First-principles data

Calculations on the (111) surface of Ta11OsSi24 (C2) with r²SCAN yield a surface energy of 1.96 J/m2. With r²SCAN, we obtain for fcc thallium(001) a surface energy of 0.37 J/m2. Experiment gives Tl (phase not stated) a mean surface energy of 0.562 J/m² (525 to 559 K).